Simulation summary

ωB97X-D3(BJ) gives the gas-phase ligand-exchange TS for RuCl₂(CO)₃ + Si₂H₆ → RuHCl(CO)₃ + SiH₃SiH₂Cl (singlet PES) a Ru-Cl distance (breaking bond) of 2.41 Å, a Ru-Cl Mayer bond order (breaking bond) of 0.54, a Si-H distance (breaking bond) of 2.15 Å, a Si-H Mayer bond order (breaking bond) of 0.17, a Ru-H distance (forming bond) of 1.62 Å and a Ru-H Mayer bond order (forming bond) of 0.72.
r2SCAN+rVV10 predicts that a surface Ru atom (bonded to 9 Ru, and to C of the adsorbate; 0.1 Å above the adsorbate-free surface's top heavy atom) beside the adsorbed product of the step Cu(acac)2 → Cu(acac)* + acac* on clean (0001) surface of ruthenium (0.99 nm⁻² coverage) (remark: the product may have lower forms) has a shortest bond length Ru-Ru of 2.61 Å, a longest bond length Ru-Ru of 2.74 Å and a bond length Ru-C (to the adsorbate) of 2.28 Å.
HISS predicts that the Si self-interstitial (Siᵢ) in β-Si₃N₄ (P6₃/m) (overall spin moment 1 μB when the defect charge is -3, 0 μB when it is -4, metastable arrangement when it is -3) (remark: an unsure charge correction; such barriers missed their lab check, and real ones can be far lower) has a classical capture barrier from the configuration-coordinate curves (electron capture at charge -3) of 0.00 eV and a Marcus capture barrier (electron capture at charge -3) of 0.00 eV.
scalar-relativistic r2SCAN predicts that a two-atom system of uncharged Na and S in free space (lowest state found, E(AB) − E(A) − E(B)) (remark: not checked against measurements) has an interaction energy (1.5 Å apart) of 5.970 eV, an interaction energy (1.6 Å apart) of 3.412 eV, an interaction energy (1.8 Å apart) of 0.198 eV, an interaction energy (2 Å apart) of -1.396 eV and an interaction energy (2.2 Å apart) of -2.318 eV.
ωB97M-V without VV10//ωB97X-D3(BJ) predicts that gaseous AuMe (name: methylgold) has a dipole moment of 0.80 D.
HSE06 on r2SCAN geometries (VASP) predicts that N on As's site at the intrinsic stacking fault on (111) in InAs (F-43m) (charge 0, relative to its site in the bulk) (remark: not checked against measurements) has a site energy (0.4 Å from the fault's middle towards the anion face, in hexagonal stacking) of -0.007 eV and a site energy (3.1 Å from the fault's middle towards the cation face, in hexagonal stacking) of -0.010 eV.
harmonic transition-state theory on optB88-vdW//rev-vdW-DF2 gives CH₄ dissociation to CH₃ + H on Rh(111) with 7.9 preadsorbed CH₃ per nm² (slab cell with a surface area of 1.01 nm²) (remark: the same calculation in rev-vdW-DF2 missed its lab check on clean surfaces' barriers; the layer rearranges into a higher form than its reference, and a lower one may exist; the barrier may be too high, as the path starts above the reactants' lowest state; the search may have missed a lower arrangement of the layer) a log10 of the backward rate constant in s⁻¹ (300 °C, per site at unit coverages) of 10.0.
r2SCAN+rVV10 predicts that tetragonal (P42/nmc) Hf₀.₅Zr₀.₅O₂ doped with 6.25 at.% Ti (cation basis) (in-plane lattice fixed to the polar phase's (111) plane at +2% biaxial strain, most stable orientation of this phase, one Hf₁₅Zr₁₅Ti₂O₆₄ special quasirandom structure) (remark: the tetragonal cell is distorted, and is tetragonal only on average) has an effective coordination number of O of 3.1 and a mean bond length of O of 2.114 Å.
r2SCAN+rVV10//rev-vdW-DF2 predicts that solid Ti(C17H29)(C7H7) (C17H29 has SMILES CC(C)c1c[c-](C(C)C)c(C(C)C)c1C(C)C, C7H7 has SMILES C1=CC=C[CH-]C=C1) (hypothetical P21/c molecular crystal with 4 formula units in the primitive cell, packing taken from the Zr analog) (remark: the same calculation in rev-vdW-DF2 missed its lab check on differences between like compounds) has a static sublimation energy (no vibrations) of 139.2 kJ/mol and a sublimation enthalpy at 298 K (estimated as the static energy minus 2RT) of 134.2 kJ/mol.
r2SCAN+rVV10 gives the band of the rock of CH2 bonded to C and N (mixed with the rock of CH3 bonded to C; rock of CH3 bonded to N; the higher in wavenumber of 2 such; one mode per cell) at the reacting site after the step O-H* + Hf(NEtMe)4 → O-Hf(NEtMe)3* + HNEtMe on hydroxylated (101) face of α-cristobalite SiO₂ with 4.9 OH nm⁻² present as single silanols (1.6 nm² per periodic cell) (remark: the product may have lower forms) a share of the named motion in the band of 32 %.
ωB97M-V//r2SCAN+rVV10 predicts that the reaction Zr(py)2* + 4 F* → Zr vacancy + ZrF4(py)2(g) (py = pyridine) at a top Zr atom (originally bonded to 6 F) on (100)-oriented β-ZrF₄ surface (1.54 nm² slab cell) (remark: not checked against measurements; a state may be metastable) has a desorption energy of the etch product of 4.30 eV.
rev-vdW-DF2//r2SCAN+rVV10 predicts that the removal of one surface atom as Cu(g) on initially clean Cu(111) after adsorption of 6.1 N atoms per nm² (0.66 nm² slab cell) (remark: not checked against measurements; a rebuilt layer, which a real surface needn't reach; an upper bound) has a removal energy (at the easiest site found, with any ligands taken from the surface) of 2.99 eV.
r2SCAN+rVV10 predicts that a free-standing (001) film of 6 cation layers cut from polar orthorhombic (Pca21) Hf0.5Zr0.5O2 (polar axis c, Hf and Zr in alternate planes, 1×2 cell, with 2 × (OH⁻ added on the positive face and H⁺ added on the negative face), doped with 1 Sr for Hf and 1 O vacancy per 53 Å² cell, dopants in the outermost cation layer at the polarization's negative face) (remark: not checked against measurements) has a mean effective coordination number of Sr of 5.4, a mean bond length of Sr of 2.551 Å, a mean Bader charge of Sr of 1.66 e, a shortest distance from Sr to O vacancy of 1.51 Å and a mean change in the bond vectors far from the dopants of 0.01 Å.
rev-vdW-DF2 gives SiClCH₃(ads) → CH₃(ads) + SiCl(ads) on mixed-terminated (Ni/Si) NiSi(111) (remark: this method missed its lab check) an activation barrier from the adsorbed reactant of 1.06 eV.
transition-state theory on rev-vdW-DF2//r2SCAN+rVV10 gives the reaction OH* + PhCOOH → C7H5O2* + H2O (PhCOOH = benzoic acid) on a-Al₂O₃ slab with 7.2 surface OH per nm² (supercell area 1.11 nm², p_gas = 10 Pa) (remark: this method missed its lab check on sticking probabilities; a lower path may exist; an unconfirmed saddle; includes a surface proton's move; one patch of a glass that a learned potential made; the slab has a lower form; with estimated vibrations) a Arrhenius activation energy of the reaction from the adsorbed state (250 °C) of 0.48 eV and a log10 of the rate constant of the reaction from the adsorbed state in s⁻¹ (250 °C) of 9.0.
ωB97M-V/SMD//B3LYP-D4 predicts that the intermediate in the aqueous cleavage of the Si-O bond of Si(OH)3-OHf(OH)3 (a cluster model of a silicate of Hf) by HF2⁻ (3 further explicit waters, etchant at 1 mol/L, associative path; at this point: adduct) has a Si-O Wiberg bond order (bond to the leaving group) of 0.41, an intrinsic atomic orbital charge on the central Si of 1.90 e, an intrinsic atomic orbital charge on the leaving O of -0.82 e and a Si-F Wiberg bond order (new bond) of 0.49.